DFT results

Calculations on WMoN (Pmmn) with GGA-PBEsol yield a density of states within about 0.4 eV of the Fermi level of 0.361 states/eV per atom, a highest zone-centre vibration of the computed cell of 592.6 cm⁻¹ and an energy of mixing from Mo2N and W2N in the Pmmn structure of 8.318 meV/atom.